DFT results

SiMe3(OEt) adsorbed on bare monoclinic WO3(001), coverage 0.92 per nm², reacted: split into SiC4H11O (on O) and CH3O (with O from the surface, unbound), 1 Si-C bond opened | RPBE-D3//r2SCAN+rVV10 (remark: not checked against measurements; electrons probably enter the slab's conduction band, so it's sensitive to the cell and method; other products may be lower) | energy change on reactive adsorption of the gas-phase molecule (negative if exothermic) -0.98 eV
amorphous HfO2 with 6.7 OH per 100 Å² of surface, bis(ethylcyclopentadienyl)ruthenium adsorbed on a full inhibitor layer of trimethoxy(propyl)silane (bound by Si(nPr)(OMe)3 + H* → SiC5H13O2* + CH4O; 2.5 per nm²), supercell area of 1.19 nm² | transition-state theory on ωB97M-V//r2SCAN+rVV10 (remark: not checked against measurements; one patch of a glass that a learned potential made; with estimated vibrations) | Arrhenius Ea for molecular desorption at 250 °C 0.77 eV | log10[k_des,mol (s⁻¹)] at 150 °C 9.0 | log10[k_des,mol (s⁻¹)] at 250 °C 10.8 | log10[k_des,mol (s⁻¹)] at 350 °C 12.0
gas-phase reaction [Al(NHMe)3]2 → 2 Al(NHMe)3 | a collision-limit estimate on ωB97M(2)//PBE0-D3(BJ) (remark: not checked against measurements) | upper limit of log10 k∞ (k∞ in s⁻¹) at 200 °C -4.0 | upper limit of log10 k∞ (k∞ in s⁻¹) at 300 °C 0.2 | upper limit of log10 k∞ (k∞ in s⁻¹) at 400 °C 3.2
dissociative electron attachment to gas-phase CHF2I yielding CHFI⁻ + F | B2GP-PLYP-D3(BJ)//ωB97X-D3(BJ) (remark: not checked against measurements) | thermodynamic threshold (T = 0 K) 3.40 eV
removal of one neutral oxygen atom from IrOCl3⁺ in vacuum to leave IrCl3⁺ | ωB97M-V//ωB97X-D3(BJ) (remark: not checked against measurements; a ground state's spin is unsure) | dissociation energy D_0 3.12 eV
amorphous oxide with a metal composition of In:Ga:Zn = 2:1:1, O atom (bonded to 2 In and 1 Ga; to 2 In, 1 Ga and 1 Zn without the defect; 4.00 Å from the defect) at an O vacancy holding one H (charge +1; as H on metal; the missing O was bonded to 3 In and 1 Zn; nearest metals In at 1.9 Å, In at 2.2 Å, In at 2.3 Å, Ga at 3.5 Å and Zn at 3.5 Å) | DFT (r2SCAN) (remark: such values missed their lab check; a learned potential made the glass; includes a lasting rearrangement of the glass; the sign means little, as η is near 1) | ¹⁷O quadrupolar coupling constant C_Q 3.20 MHz | asymmetry ηQ of the quadrupole coupling tensor 0.98
surface step ScI2* + H* → ScI* + HI* on the Al/Sc-terminated (111) face of Al3Sc | rev-vdW-DF2 (remark: this method missed its lab check; no saddle, and the path may rise further; the top lies below the separated reactants or products) | peak energy of the proposed reaction pathway with respect to the separately adsorbed reactants 2.47 eV
cubic Y2O3 (Ia-3), Al on Y's site, charge 0, on the Y site with 6 O at 2.25 to 2.33 Å, atom: O with 3 Y at 2.15 to 2.18 Å, 2.8 Å from the defect | r2SCAN ΔSCF (remark: such values missed their lab check) | O 1s core-level shift relative to the perfect crystal -0.51 eV | O 1s initial-state CLS vs. defect-free bulk -0.48 eV | final-state contribution to the O 1s core-level shift relative to the perfect crystal -0.03 eV
the reaction CH2C(O)CHCO* → CH2C(CH)O* + CO* on Ni(111) | rev-vdW-DF2 | C–C separation in the transition state of the bond undergoing scission 1.86 Å | abs(ν_imag) at the TS, rigid slab 426 cm-1 | net Bader charge of the adsorbate at the transition state -1.09 e | ZPVE correction to the forward barrier height -0.06 eV
InP, H_i, net spin moment: 1 μB for charge 0, 0 μB for charge -1, metastable defect configuration for charge 0 | HISS + one-dimensional multiphonon theory with HSE06 coupling (remark: one charge is never the lowest (negative U); such values missed their lab check badly, and real capture can be far faster) | direct NMP electron capture cross section, 300 K, charge state 0 1.1e-16 cm²
reaction CpH* → (Cp)* + H* on Al-terminated γ-TiAl(110) | harmonic transition-state theory on RPBE//rev-vdW-DF2 | log10 of the reverse rate constant in s⁻¹ at 300 °C, per site at unit coverages 2.6 | log10 of the reaction probability per gas-surface collision at 300 °C -10.4
isolated neutral S–Sr atom pair, different orbitals for different spins, lowest state found | scalar-relativistic r2SCAN | number of excess majority-spin electrons at a distance of 1.8 Å 0.00 | number of excess majority-spin electrons at a distance of 2 Å 0.00 | number of excess majority-spin electrons at a distance of 2.2 Å 0.00
P42/nmc tetragonal Hf0.5Zr0.5O2, Y on 6.25% of cation sites, compensating O vacancies on 1.56% of O sites, 0% biaxial strain relative to the polar phase's (111) plane, lowest-energy orientation for this phase, one Hf15Zr15Y2O63 SQS cell | DFT (LDA) (remark: not checked against measurements) | shortest pseudocubic lattice parameter 5.030 Å | intermediate-length cell edge in the pseudocubic setting 5.046 Å | maximum pseudocubic lattice parameter 5.110 Å
gas-phase dissociative electron attachment e⁻ + InMe3(CO) → InMe3⁻ + CO | CCSD(T)//ωB97X-D3(BJ) (remark: not checked against measurements) | thermodynamic threshold (T = 0 K) -0.10 eV
polar Pca2₁ HfO2 containing Al on 18.8% of cation sites together with compensating O-site vacancies on 4.69% of O sites, relaxed lattice parameters and positions (zero stress), one Hf26Al6O61 SQS, no configurational averaging | r2SCAN+rVV10 (remark: the polar phase is strongly distorted) | average QTAIM atomic charge of Al 2.59 e | average QTAIM atomic charge of Hf 2.72 e | average QTAIM atomic charge of O -1.41 e
SiO2/Si(001) (model 2), Si atom (bonded to 1 F at 1.60 Å, 1 O at 1.64 Å and 2 Si at 2.35 to 2.37 Å; bonded to the added F; 2.7 Å into the Si from the interface) at a regular Si-Si bond with added 2 F (charge 0; 1.1 Å into the Si from the interface) in a stack | r2SCAN ΔSCF on HSE06 geometries (remark: atoms' shifts narrowly missed their lab check; one small model of the interface; the frozen core made Si's shifts 12% too large in test molecules) | XPS binding-energy shift of Si 2p from the same atom's defect-free value 1.00 eV
acetylacetone (enol) adsorbed on Mo(110), with half a layer of O in threefold hollows (2×1), molecular adsorbate, areal density 0.89 nm⁻² | r2SCAN+rVV10 (remark: at best metastable, as a reacted form is lower in r2SCAN+rVV10) | surface deformation energy 0.16 eV | E(adsorbate in adsorbed geometry) − E(relaxed free adsorbate) 0.91 eV | adsorbate-surface interaction energy relative to the deformed fragments -2.36 eV | E_ads,nl (nonlocal dispersion part of the adsorption energy) -0.52 eV
D022 Al3Nb, D0_22 structure | r2SCAN + spin-orbit coupling + Boltzmann transport (remark: the same calculation in r2SCAN missed its lab check) | electrical resistivity due to phonon scattering at 673 K, current along a 62.6 uOhm cm | electron-phonon resistivity at 673 K along [001] 40.2 uOhm cm | orientationally averaged phonon-limited resistivity at 673 K 52.8 uOhm cm
single P-for-Ti substitution 5.1 Å under the mixed Si–Ti termination of Ti5Si3(0001), optimized geometry has P off its nominal site | r2SCAN+rVV10 on rescaled rev-vdW-DF2 geometries (remark: the same calculation in rev-vdW-DF2 missed its lab check on pure metals; the slab may have a lower magnetic state) | energy change on replacing one titanium atom with phosphorus drawn from gaseous PH3 less 3/2 H2, the removed atom going to solid titanium 1.17 eV
gaseous OsBr4, name: osmium tetrabromide | PBE0-D3(BJ)//ωB97X-D3(BJ) (remark: a ground state's spin is unsure) | singlet → quintet electronic energy change ΔE -0.02 eV | ΔE_elec(triplet − singlet) 0.24 eV
amorphous oxide with a metal composition of In:Ga:Zn = 1:1:4, Zn atom (bonded to 5 O; to 4 O without the defect; 2.68 Å from the defect) at interstitial H (charge +1; as a hydroxyl; nearest metals Zn at 2.4 Å, Ga at 2.5 Å, Zn at 2.7 Å, Zn at 2.7 Å and Zn at 2.7 Å) | LAK on r2SCAN geometries (remark: such values missed their lab check; a learned potential made the glass; includes a lasting rearrangement of the glass) | zinc-67 quadrupolar coupling C_Q -17.9 MHz
SiO2 (amorphous, surface OH: 4.1 nm⁻²), band of the bend of OH bonded to Si (mixed with the Si-O stretch of OH bonded to Si; motion of the slab's own bonds; one mode per cell) at the reacting site after the step O-H* + (O)2HfCl2* → (O)3HfCl* + HCl (earlier: HfCl4 binds at O-H and loses Cl as HCl, then the grafted group loses Cl as HCl to another O-H), simulation cell of 1.5 nm² | rev-vdW-DF2 (remark: not checked against measurements; one small patch, and a learned potential made the glass; the product may have lower forms; less sure, as it couples to atoms that were held) | IIR per cell (E ⊥ surface) 40 km/mol
amorphous TiO2 with 4.1 OH per nm², carrying the product of Mo(CO)6 → Mo(CO)5* + CO, reaction Mo(CO)5* + H2 → Mo(CO)5(H2) (which leaves the surface), 1.46 nm² cell | r2SCAN+rVV10 (remark: one patch of a glass that a learned potential made) | qB(reacting O, TS) from Bader charge analysis -1.19 e | qB(reacting Mo, TS) from Bader charge analysis 1.42 e
Al3Lu (Pm-3m), Al_i | RPBE + dilute-defect thermodynamics (remark: not checked against measurements) | effective E_f of the defect in stoichiometric material at low T 1.72 eV